Computed values

a single Sb adatom on Zr(0001) by DFT (PBEsol) -> d$_{min}$(adatom–Zr) at the saddle point of the lowest-energy hopping path 2.87 angstrom, height above the topmost atom of the clean surface at the saddle point of the lowest-barrier hop 2.24 angstrom, absolute Hirshfeld spin moment of the adatom at the saddle point of the easiest hop 0.00 Bohr magnetons